DFT results

- gas-phase reaction Zr(N(CH3)2)4 → Zr(CH3NCH2)(N(CH3)2)2 + HN(CH3)2: optB88-vdW//PBE0-D3(BJ) (remark: not checked against measurements) reaction enthalpy at 298 K 233.5 kJ/mol